TASK on r2SCAN+rVV10 geometries run on phosphorus-doped 2H-WSe₂ (P63/mmc) at a doping level of 5.0×10²⁰ atoms/cm³ (1.56% Se-site substitution), bulk layered structure, periodically repeated neutral impurities, r2SCAN+rVV10 lattice of the pure host, spin-orbit coupling not included (remark: not checked against measurements) finished: v_doped/v_undoped (band velocity at the Fermi surface, supercell folding corrected) = 0.91, unfolded spectral weight at the Fermi level = 70 %, P-projected weight of the band at EF = 6.1 %, wavefunction weight of the undoped band on the replaced atom at kF = 0.4 %
HSE06 on r2SCAN geometries run on B-doped β-Ga₂O₃ (C2/m, 8.33% of Ga sites substituted, 3.2×10²¹ cm⁻³), neutral dopant in a periodic supercell, site coordinated by 4 O, undoped r2SCAN lattice parameters, without SOC (remark: not checked against measurements) finished: CB velocity ratio (doped/undoped, corrected for zone folding, at the EF expected for 1 e⁻ per dopant) = 0.97, unfolded conduction-band spectral weight at the Fermi level expected for one electron per dopant = 89 %, B-derived fraction of the conduction band (CB) at the nominal Fermi level for one electron per impurity = 1.0 %, replaced-atom character of the undoped conduction band at the energy corresponding to a filling of one electron per dopant = 3.6 %
DFT-r2SCAN run on F-43m GaAs host with beryllium incorporated at 3.12% of the gallium lattice positions (6.9×10²⁰ cm⁻³), regularly spaced neutral dopants, constrained to the pristine r2SCAN cell, no SO coupling (remark: not checked against measurements) finished: v_doped/v_undoped (band velocity at the Fermi surface, supercell folding corrected) = 0.99, unfolded spectral weight at the Fermi level = 99 %, Be-projected weight of the band at EF = 0.7 %, wavefunction weight of the undoped band on the replaced atom at kF = 0.9 %
HSE06 on r2SCAN geometries run on zinc-blende SiC (3C, F-43m) with 3.7% Al substitution on the Si sublattice (1.8×10²¹ dopants/cm³), regularly spaced neutral dopants, constrained to the pristine r2SCAN cell, no SO coupling (remark: not checked against measurements) finished: v_doped/v_undoped (band velocity at the Fermi surface, supercell folding corrected) = 0.93, unfolded spectral weight at the Fermi level = 85 %, Al-projected weight of the band at EF = 3.6 %, wavefunction weight of the undoped band on the replaced atom at kF = 1.0 %
LAK on r2SCAN geometries run on InGaZnO4 (R3m) with Al on 4% of the In sites (4.9×10²⁰ cm⁻³), crystal with Ga and Zn in separate layers, periodic array of neutral dopants, at the undoped r2SCAN lattice, no spin-orbit coupling (remark: not checked against measurements) finished: CB velocity ratio (doped/undoped, corrected for zone folding, at the EF expected for 1 e⁻ per dopant) = 1, unfolded conduction-band spectral weight at the Fermi level expected for one electron per dopant = 99 %, Al-derived fraction of the conduction band (CB) at the nominal Fermi level for one electron per impurity = 0.3 %, replaced-atom character of the undoped conduction band at the energy corresponding to a filling of one electron per dopant = 1.1 %
LAK on r2SCAN geometries run on 4H-SiC:Ge (P63mc, 1.56% of Si sites, [Ge] = 7.6×10²⁰ cm⁻³), ordered neutral h-site dopants, 4 C neighbors, undoped-host lattice (r2SCAN), site sym. 3m, w/o SOC (remark: not checked against measurements; another form is close in energy, and other methods may prefer it) finished: CB velocity ratio (doped/undoped, corrected for zone folding, at the EF expected for 1 e⁻ per dopant) = 1, unfolded conduction-band spectral weight at the Fermi level expected for one electron per dopant = 99 %, Ge-derived fraction of the conduction band (CB) at the nominal Fermi level for one electron per impurity = 1.2 %, replaced-atom character of the undoped conduction band at the energy corresponding to a filling of one electron per dopant = 1.2 %
DFT-r2SCAN run on heavily phosphorus-doped Si₃Ge (P-4m2, doping concentration 7.5 × 10²⁰ cm⁻³, 2.08% of the Si sublattice), ordered alloy, periodic array of neutral dopants, site beside 4 Si, at the undoped r2SCAN lattice, site symmetry -42m, no spin-orbit coupling (remark: not checked against measurements; another form is close in energy, and other methods may prefer it) finished: v_doped/v_undoped (band velocity at the Fermi surface, supercell folding corrected) = 0.97, unfolded spectral weight at the Fermi level = 96 %, P-projected weight of the band at EF = 4.6 %, wavefunction weight of the undoped band on the replaced atom at kF = 1.6 %
TASK on r2SCAN geometries run on 4H-SiC:Ga (P63mc, 1.56% of Si sites, [Ga] = 7.6×10²⁰ cm⁻³), ordered neutral h-site dopants, 4 C neighbors, undoped-host lattice (r2SCAN), site sym. 3m, w/o SOC (remark: not checked against measurements; another form is close in energy, and other methods may prefer it) finished: v_doped/v_undoped (band velocity at the Fermi surface, supercell folding corrected) = 0.94, unfolded spectral weight at the Fermi level = 75 %, Ga-projected weight of the band at EF = 4.4 %, wavefunction weight of the undoped band on the replaced atom at kF = 0.4 %
TASK on r2SCAN geometries run on SiGe (F-43m) with Sn on 1.56% of the Ge sites (3.7×10²⁰ cm⁻³), ordered alloy, periodic array of neutral dopants, at the undoped r2SCAN lattice, no spin-orbit coupling (remark: not checked against measurements) finished: CB velocity ratio (doped/undoped, corrected for zone folding, at the EF expected for 1 e⁻ per dopant) = 1, unfolded conduction-band spectral weight at the Fermi level expected for one electron per dopant = 99 %, Sn-derived fraction of the conduction band (CB) at the nominal Fermi level for one electron per impurity = 0.8 %, replaced-atom character of the undoped conduction band at the energy corresponding to a filling of one electron per dopant = 0.8 %
DFT-r2SCAN run on F-43m InAs host with silicon incorporated at 3.7% of the indium lattice positions (6.6×10²⁰ cm⁻³), neutral dopants in a periodic supercell, lattice constants fixed at the undoped r2SCAN+rVV10 values, without SOC (remark: not checked against measurements; the band is ill-defined at some k-points) finished: v_doped/v_undoped (band velocity at the Fermi surface, supercell folding corrected) = 0.92, unfolded spectral weight at the Fermi level = 81 %, Si-projected weight of the band at EF = 3.2 %, wavefunction weight of the undoped band on the replaced atom at kF = 2.5 %
DFT-r2SCAN run on Ge-substituted 4H-SiC (P63mc, 6.25% of Si atoms replaced, dopant density 3.0×10²¹ cm⁻³), ordered neutral h-site dopants, 4 C neighbors, undoped-host lattice (r2SCAN), site sym. 3m, w/o SOC (remark: not checked against measurements; another form is close in energy, and other methods may prefer it) finished: CB velocity ratio (doped/undoped, corrected for zone folding, at the EF expected for 1 e⁻ per dopant) = 0.98, unfolded conduction-band spectral weight at the Fermi level expected for one electron per dopant = 98 %, Ge-derived fraction of the conduction band (CB) at the nominal Fermi level for one electron per impurity = 3.0 %, replaced-atom character of the undoped conduction band at the energy corresponding to a filling of one electron per dopant = 4.6 %
HSE06 on r2SCAN geometries run on bulk Ge (Fd-3m) containing Bi_Ge defects at a site fraction of 1.85% (8.1×10²⁰ cm⁻³), periodic dopants in charge state q = 0, undoped lattice parameters from r2SCAN, w/o SOC, CB edge taken as Ec(L) (remark: not checked against measurements) finished: v_doped/v_undoped (band velocity at the Fermi surface, supercell folding corrected) = 0.99, unfolded spectral weight at the Fermi level = 92 %, Bi-projected weight of the band at EF = 5.4 %, wavefunction weight of the undoped band on the replaced atom at kF = 1.9 %